Calculated properties

When the reaction Cl* + SiHCl3 → H* + SiCl4 on Cl/Si(100)-(2×1) at one Cl per dimer atom (1.18 nm² cell) is calculated with ωB97M-V//r²SCAN+rVV10 with a CCSD(T) cluster correction (remark: not checked against measurements), the ΔE_rxn (separated reactants → adsorbed products) is -0.36 eV, the E(separated products) − E(separated reactants) is 0.00 eV and the energy of desorption of the volatile product is 0.36 eV.

When the reaction Hf(NMe2)4 → C8H23HfN4* + H* (by C-H scission; Hf(NMe2)4 = tetrakis(dimethylamido)hafnium) at a full inhibitor layer of benzotriazole (bound by benzotriazole → C6H5N3*; 2.0 per nm²) on bare tungsten(110) (1.48 nm² cell) is calculated with optB88-vdW//r²SCAN+rVV10 (remark: not checked against measurements), the apparent activation energy relative to the separated reactants is -0.33 eV, the activation energy E_a referenced to the adsorbed state is 0.92 eV, the ΔE_TS = E_TS(with inhibitor) − E_TS(without inhibitor), best site on each surface is 2.60 eV and the ΔE_rxn (separated reactants → adsorbed products) is -0.71 eV.